formula & method & remark & result \\
\hline
P$\bar{3}$m1 BaMg$_2$As$_2$ (10$\bar{1}$1)/P6$_3$22 SrTa$_4$O$_{11}$ (11$\bar{2}$2) heterojunction & r2SCAN+rVV10 with HSE06 band edges & - & band offset VBM(BaMg$_2$As$_2$) − VBM(SrTa$_4$O$_{11}$) 3.94 eV; band offset CBM(BaMg$_2$As$_2$) − CBM(SrTa$_4$O$_{11}$) 0.61 eV \\
GaTe monolayer in contact with NbC (100) & r2SCAN+rVV10 with HSE06 band edges & this method failed a lab check: a barrier's change between two contacts, against spectra & n-type SBH 0.319 eV; p-type SBH 1.804 eV \\
NbOs/amorphous Al$_2$O$_3$ interface & DFT (r2SCAN) & a learned potential made the glass & Φ$_m$ of the separated electrode 3.866 eV; work of separation W$_{sep}$ without relaxation 2.633 J/m² \\
amorphous Si0.6La0.4O1.8 on 4H-SiC & DFT (r2SCAN) & a learned potential made the glass & dielectric layer mass density 4.076 g/cm3; high-frequency dielectric constant of the insulator 2.962 \\
Pnma NiSi (111) covered by P4$_2$/mnm IrO$_2$ (110) & r2SCAN+rVV10 & - & ideal work of separation 3.05 J/m²; d$_{min}$ (film–substrate) 1.64 Å; CPD 1.18 eV \\
Pbcn Mo2C(111) on C2/m As2Te3(201) & r2SCAN+rVV10 & this method failed a lab check: work of separation & ideal work of separation 2.95 J/m² \\
I$\bar{4}$2d AgInTe$_2$ (001)/F$\bar{4}$3m CdTe (100) heterojunction, fit 2 & r2SCAN+rVV10 & not checked against measurements & band offset VBM(AgInTe$_2$) − VBM(CdTe) 0.43 eV; band offset CBM(AgInTe$_2$) − CBM(CdTe) -0.11 eV \\
K(110) on Si-ended Mo3Si(110) (A15 structure) & r2SCAN+rVV10 & - & ideal work of separation 1.11 J/m²; min(W$_{sep}$, 2γ_metal) 0.26 J/m²; contact angle θ 0 deg; film–substrate separation 2.38 Å \\
R$\bar{3}$m Ge$_4$As$_2$Te$_7$ (0001) covered by Fm$\bar{3}$m Co$_2$FeAl (111) & r2SCAN+rVV10 & this method failed a lab check: work of separation & ideal work of separation 2.22 J/m² \\
junction between Si$_{0.59375}$Ge$_{0.3125}$Sn$_{0.09375}$ and Si$_{1-x}$Ge$_x$ (x = 0.8125) on a (001) Si$_{0.1875}$Ge$_{0.8125}$ substrate & HSE06 + SOC & - & band offset CBM(Si$_{0.1875}$Ge$_{0.8125}$) − CBM(Si$_{0.59375}$Ge$_{0.3125}$Sn$_{0.09375}$) 0.278 eV; band offset VBM(Si$_{0.59375}$Ge$_{0.3125}$Sn$_{0.09375}$) − VBM(Si$_{0.1875}$Ge$_{0.8125}$) -0.203 eV; calculated band gap E$_g$ of Si$_{0.59375}$Ge$_{0.3125}$Sn$_{0.09375}$ 0.850 eV; calculated band gap E$_g$ of Si$_{0.1875}$Ge$_{0.8125}$ 0.926 eV \\
Pnma SrSnO$_3$ (010) covered by Fd$\bar{3}$m C (100) & r2SCAN+rVV10 & - & d$_{min}$ (film–substrate) 1.22 Å \\
Pm$\bar{3}$m SrTiO$_3$ (100) covered by R$\bar{3}$ Ba$_2$BiSbO$_6$ (01$\bar{1}$2) & r2SCAN+rVV10 & - & d$_{min}$ (film–substrate) 1.88 Å \\